With r²SCAN, we obtain for PtRh2Co (space group P4/mmm, #123) an interband imaginary permittivity ε″ at 3 eV of 14 and an interband imaginary permittivity ε″ at 5 eV of 5.0.
With r2SCAN+rVV10, we obtain for MgLa2Sb2 (space group P4/mbm, #127) an interband imaginary permittivity ε″ at 3 eV of 16 and an interband imaginary permittivity ε″ at 5 eV of 8.9.
With r2SCAN+U, we obtain for Mn2AgCl6 (space group P-31m, #162) an interband imaginary permittivity ε″ at 3 eV of 0.22 and an interband imaginary permittivity ε″ at 5 eV of 1.2.
With r²SCAN, we obtain for LiSc2SnO (space group P4/mmm) an interband imaginary permittivity ε″ at 0.5 eV of 17, an interband imaginary permittivity ε″ at 0.75 eV of 15, an interband imaginary permittivity ε″ at 1 eV of 11, an interband imaginary permittivity ε″ at 1.25 eV of 9.3, an interband imaginary permittivity ε″ at 1.5 eV of 9.8 and an interband imaginary permittivity ε″ at 2 eV of 12.
With r²SCAN, we obtain for Pt2NiLa4 (space group C2/m, #12) an interband imaginary permittivity ε″ at 3 eV of 9.2 and an interband imaginary permittivity ε″ at 5 eV of 7.9.
Calculations on Pd9MgY2 (space group P4/mmm, #123) with r²SCAN yield an interband imaginary permittivity ε″ at 3 eV of 16 and an interband imaginary permittivity ε″ at 5 eV of 7.8.
With r²SCAN, we obtain for CuAgIn2 (space group Imm2) an interband imaginary permittivity ε″ at 3 eV of 8.2 and an interband imaginary permittivity ε″ at 5 eV of 3.4.
Calculations on Sn4Pd3RhBa2 (space group P-4m2, #115) with r²SCAN yield an interband imaginary permittivity ε″ at 0.5 eV of 54, an interband imaginary permittivity ε″ at 0.75 eV of 50, an interband imaginary permittivity ε″ at 1 eV of 37, an interband imaginary permittivity ε″ at 1.25 eV of 27, an interband imaginary permittivity ε″ at 1.5 eV of 18 and an interband imaginary permittivity ε″ at 2 eV of 11.
Calculations on TiAuSi (space group Pnma) with r²SCAN yield an interband imaginary permittivity ε″ at 0.5 eV of 58, an interband imaginary permittivity ε″ at 0.75 eV of 23, an interband imaginary permittivity ε″ at 1 eV of 25, an interband imaginary permittivity ε″ at 1.25 eV of 20, an interband imaginary permittivity ε″ at 1.5 eV of 25 and an interband imaginary permittivity ε″ at 2 eV of 20.
Calculations on Rh4HfCa2As3 (space group P-4m2, #115) with r²SCAN yield an interband imaginary permittivity ε″ at 0.5 eV of 52, an interband imaginary permittivity ε″ at 0.75 eV of 33, an interband imaginary permittivity ε″ at 1 eV of 20, an interband imaginary permittivity ε″ at 1.25 eV of 21, an interband imaginary permittivity ε″ at 1.5 eV of 13 and an interband imaginary permittivity ε″ at 2 eV of 16.
With r²SCAN, we obtain for PdFeHf2 (space group P4/mmm, #123) an interband imaginary permittivity ε″ at 3 eV of 13 and an interband imaginary permittivity ε″ at 5 eV of 11.
Calculations on ThPd2Si2 (space group I4/mmm) with r²SCAN yield an interband imaginary permittivity ε″ at 0.5 eV of 20, an interband imaginary permittivity ε″ at 0.75 eV of 29, an interband imaginary permittivity ε″ at 1 eV of 22, an interband imaginary permittivity ε″ at 1.25 eV of 17, an interband imaginary permittivity ε″ at 1.5 eV of 17 and an interband imaginary permittivity ε″ at 2 eV of 16.
Calculations on InRhSm (space group P-62m, #189) with r²SCAN yield an interband imaginary permittivity ε″ at 3 eV of 13 and an interband imaginary permittivity ε″ at 5 eV of 6.7.
Calculations on HfY4N5 (space group I4, #79) with r²SCAN yield an interband imaginary permittivity ε″ at 0.5 eV of 16, an interband imaginary permittivity ε″ at 0.75 eV of 3.5, an interband imaginary permittivity ε″ at 1 eV of 1.4, an interband imaginary permittivity ε″ at 1.25 eV of 0.78, an interband imaginary permittivity ε″ at 1.5 eV of 0.58 and an interband imaginary permittivity ε″ at 2 eV of 0.15.
Calculations on Ga2ZnAu4 (space group R-3m, #166) with r²SCAN yield an interband imaginary permittivity ε″ at 3 eV of 7.7 and an interband imaginary permittivity ε″ at 5 eV of 3.9.
Calculations on BiMn6O12P (space group F-43m, #216) with r2SCAN+U yield an interband imaginary permittivity ε″ at 0.5 eV of 8.0, an interband imaginary permittivity ε″ at 0.75 eV of 3.8, an interband imaginary permittivity ε″ at 1 eV of 2.0, an interband imaginary permittivity ε″ at 1.25 eV of 1.1, an interband imaginary permittivity ε″ at 1.5 eV of 0.65 and an interband imaginary permittivity ε″ at 2 eV of 0.57.